Simulation summary

compound	symmetry	case	method	remark	result
orthorhombic Hf₀.₅Zr₀.₅O₂(100) film on an amorphous SiO₂ substrate	-	Hf atom (bonded to 6 O at 1.97 to 2.40 Å; 3.1 Å from the defect's centre; 1.3 Å into the orthorhombic Hf0.5Zr0.5O2 from the interface) at an O vacancy with added N (charge +5; 1.4 Å into the amorphous SiO2 from the interface) in a stack	r2SCAN ΔSCF on HSE06 geometries	atoms' shifts narrowly missed their lab check; one small model of the interface; the alloy is an ordered stand-in; includes a wider rearrangement of the stack; atoms move off their sites; a final state kept from drawing electrons into an empty level; the frozen core made Hf's shifts 21% too large in test molecules	Hf 4f core-level shift relative to the same atom in the defect-free structure 1.09 eV
amorphous HfO₂ on single-layer WSe₂	-	Hf atom (bonded to 6 O at 2.06 to 2.29 Å and 1 Cl at 2.47 Å; bonded to the added Cl; 2.7 Å into the amorphous HfO2 from the interface) at an O dangling bond (backed by two Hf) with Cl in place of the O (charge 0; 0.9 Å into the amorphous HfO2 from the interface) in a stack	PBEsol ΔSCF on HSE06+D3(BJ) geometries	atoms' shifts narrowly missed their lab check; one small model of the interface; the frozen core made Hf's shifts 21% too large in test molecules	Hf 4f core-level shift relative to the same atom in the defect-free structure -0.11 eV; initial-state component of the Hf 4f CLS vs. the same atom in the defect-free cell -0.01 eV; core-hole screening contribution to the Hf 4f shift with respect to the same atom in the absence of the defect -0.10 eV
alpha-quartz SiO₂	-	(Hf_{Si}–S_{O}) defect complex, charge 0, atom: Hf with 3 O at 1.92 Å and 1 S at 2.37 Å, part of the defect	HSE06 ΔSCF on r2SCAN geometries	such values missed their lab check, which had only other elements; the frozen core may make Hf's shifts 10 to 20% too large	ΔE_B(Hf 4f) relative to Hf_Si (q = 0) -0.17 eV
m-HfO₂	-	(Al_{Hf}–S_{O}) defect complex, charge +3, on the O site with 3 Hf at 2.04 to 2.14 Å, atom: Hf with 6 O at 2.02 to 2.23 Å and 1 S at 2.68 Å, 2.3 Å from the defect	r2SCAN ΔSCF	such values missed their lab check, which had only other elements; the frozen core may make Hf's shifts 10 to 20% too large	Hf 4f core-level binding energy shift from the defect-free crystal 0.67 eV; Hf 4f initial-state CLS vs. defect-free bulk 0.74 eV; screening contribution to the Hf 4f binding-energy shift with respect to the pristine crystal -0.07 eV
amorphous HfO₂/amorphous SiO₂ heterostructure	-	Hf atom (bonded to 8 O at 2.10 to 2.42 Å; 4.6 Å from the defect's centre; 2.0 Å into the amorphous HfO2 from the interface) at interstitial O (charge +2; 5.4 Å into the amorphous HfO2 from the interface) in a stack	PBEsol ΔSCF on HSE06 geometries	atoms' shifts narrowly missed their lab check; one small model of the interface; includes a wider rearrangement of the stack; the frozen core made Hf's shifts 21% too large in test molecules	Hf 4f core-level shift relative to the same atom in the defect-free structure 0.10 eV; initial-state component of the Hf 4f CLS vs. the same atom in the defect-free cell 0.13 eV; core-hole screening contribution to the Hf 4f shift with respect to the same atom in the absence of the defect -0.03 eV
Ge(001)–HfO₂ interface	-	Hf atom (bonded to 6 O at 1.95 to 2.40 Å and 1 F at 2.43 Å; bonded to the added F; 2.2 Å into the amorphous HfO2 from the interface) at a Ge dangling bond (backed by three Ge) with added F (charge 0; at the interface) in a stack	HSE06 ΔSCF	atoms' shifts narrowly missed their lab check; one small model of the interface; the frozen core made Hf's shifts 21% too large in test molecules	Hf 4f chemical shift from the average binding energy in the bulk-like region of the amorphous HfO₂ in the absence of the defect 0.64 eV
monoclinic HfO2(010) between Mo(110) electrodes with 5.6 more O per nm²	-	Hf atom (bonded to 6 O at 2.05 to 2.26 Å and 1 N at 2.09 Å; bonded to the added N; 3.2 Å into the monoclinic HfO2(010) from the electrode's outer plane) at N on O's site (1.7 Å into the monoclinic HfO2(010) from the electrode's outer plane) in a stack	r2SCAN ΔSCF	atoms' shifts narrowly missed their lab check; one small model of the interface; the shift's zero is unsure by a few tenths of an eV; the frozen core made Hf's shifts 21% too large in test molecules	ΔBE(Hf 4f) vs. the defect-free m-HfO₂(010) mean at 3–5.5 Å from the metal -0.81 eV
monoclinic HfO₂(001) sandwiched between TaN(001) electrodes	-	Hf atom (bonded to 4 O at 1.94 to 2.16 Å and 1 N at 2.02 Å; 2.0 Å from the defect's centre; 2.9 Å into the monoclinic HfO2(001) from the electrode's outer plane) at an O vacancy (2.0 Å into the monoclinic HfO2(001) from the electrode's outer plane) in a stack	LAK ΔSCF on r2SCAN geometries	atoms' shifts narrowly missed their lab check; one small model of the interface; the stack has a lower, rebuilt form; atoms move off their sites; without the defect, a final state screened by an electron from the metal, up to 1 eV under the poorly screened one; a final state screened by an electron from the metal, up to 1 eV under the poorly screened one; the frozen core made Hf's shifts 21% too large in test molecules	Hf 4f core-level shift relative to the same atom in the defect-free structure -0.16 eV
orthorhombic Hf₀.₅Zr₀.₅O₂(100) film on an amorphous Al₂O₃ substrate	-	Hf atom (bonded to 6 O at 2.07 to 2.32 Å; 2.1 Å from the defect's centre; 1.1 Å into the orthorhombic Hf0.5Zr0.5O2 from the interface) at an O vacancy (charge 0; at the interface) in a stack	r2SCAN ΔSCF on HSE06 geometries	atoms' shifts narrowly missed their lab check; one small model of the interface; the alloy is an ordered stand-in; the frozen core made Hf's shifts 21% too large in test molecules	Hf 4f core-level shift relative to the same atom in the defect-free structure -0.93 eV
β-Si₃N₄	P6₃/m	(Hf_{Si}–P_{Si}) defect complex, charge -1, atom: Hf with 5 N at 2.01 to 2.30 Å, part of the defect	HSE06 ΔSCF on r2SCAN geometries	such values missed their lab check, which had only other elements; the frozen core may make Hf's shifts 10 to 20% too large	ΔE_B(Hf 4f) relative to Hf_Si (q = 0) -0.07 eV
amorphous HfO₂/amorphous InGaZnO₄ heterostructure	-	Hf atom (bonded to 6 O at 2.01 to 2.23 Å; 2.3 Å from the defect's centre; 0.4 Å into the amorphous HfO2 from the interface) at an O vacancy (charge 0; 0.9 Å into the amorphous InGaZnO4 from the interface) in a stack	HSE06 ΔSCF	atoms' shifts narrowly missed their lab check; one small model of the interface; the frozen core made Hf's shifts 21% too large in test molecules	Hf 4f chemical shift from the average binding energy in the bulk-like region of the amorphous HfO₂ in the absence of the defect -0.17 eV
amorphous HfO₂/amorphous In₂O₃ heterostructure	-	Hf atom (bonded to 6 O at 2.00 to 2.20 Å; 3.0 Å from the defect's centre; 0.5 Å into the amorphous HfO2 from the interface) at an O vacancy with added N (charge +5; 0.4 Å into the amorphous In2O3 from the interface) in a stack	PBEsol ΔSCF on HSE06 geometries	atoms' shifts narrowly missed their lab check; one small model of the interface; includes a wider rearrangement of the stack; an unsure alignment; atoms move off their sites; the passivant doesn't stay bonded at the defect; a lower structure may be missing; the frozen core made Hf's shifts 21% too large in test molecules	Hf 4f chemical shift from the average binding energy in the bulk-like region of the amorphous HfO₂ in the absence of the defect 0.01 eV; initial-state (IS) core-level shift ΔE_IS of Hf 4f, with the mean binding energy inside the defect-free amorphous HfO₂ taken as zero 0.07 eV; final-state contribution to the Hf 4f core-level shift relative to the mean line inside defect-free amorphous HfO₂ -0.06 eV